Calculations on Sb_Si (site 1 of 4) in monoclinic C5GeSi4Sn2 (space group Cm, No. 8) (1/12 substitution) with PBEsol+D3(BJ) (remark: doubtful: it includes the strain energy of another functional's geometry) yield a substitution energy E_sub of 3.24 eV.
With DFT-HSE06, we obtain for monoclinic AsBiSb6Se12 (space group Pm, No. 6) (remark: doubtful: it includes the strain energy of another functional's geometry) a mixing energy relative to BiSb3Se6 and AsSb3Se6 in the R3m structure of -4.600 meV/atom.
Calculations on CaSbAsO6 (space group P312) with MACE-MPA-0+D3(BJ) (machine-learned potential) yield an E_form of -2.08 eV/atom.
Calculations on La2O2Te (space group I4/mmm) with HSE06+D3(BJ) yield a calculated VBM–CBM gap of 2.91 eV.